DFT results

Calculations on the gas-phase TS for protolytic formation of Ga(NH₂NH)(CH₃)₂ from Ga(CH₃)₃ and N₂H₄ with release of CH₄ (via the spin-singlet route) with ωB97X-D3(BJ) yield a breaking gallium–carbon bond distance of 2.27 Å, a Mayer bond order of the scissile gallium–carbon bond of 0.51, a breaking hydrogen–nitrogen bond distance of 1.34 Å, a Mayer bond order of the scissile hydrogen–nitrogen bond of 0.39, a bond-forming Ga···N distance of 2.00 Å and a Mayer bond index for the forming Ga-N bond of 0.66.
With ωB97X-D3(BJ), we obtain for gaseous GaMe2(PH3) (name: dimethyl(phosphine)gallium) a gallium–carbon distance (centre to ligand) of 1.995 Å, a R_Ga–P of 2.502 Å, a θ(C–Ga–C) of 120 deg, a min ∠C-Ga-P of 103 deg and a maximum C-Ga-P angle of 104 deg.